DFT results

the tetragonal MoFe₂Pt₃ (110) surface (P4/mmm) (3.8 Å thick) was studied in DFT-PBEsol, where its work function equals 5.05 eV.
Within DFT-PBEsol, the (100) surface of Mn3Co (I4/mmm) (5.2 Å film) (remark: doubtful) is found to have a net moment of 0.84 μB/atom.
Within DFT-PBEsol, a neutral Va(Al) center in tetragonal CrPt₂Al (P4/mmm) (32-atom simulation cell, with respect to the elemental phases) is found to have a defect formation energy of 2.95 eV.
orthorhombic ordered Na₀.₅Li₀.₅O (Cmmm) was studied in RPA@r²SCAN (remark: doubtful: the cell and its end members may not have kept one structure), where its energy of mixing from LiO and NaO in the P42/mnm structure equals 23.49 meV/atom.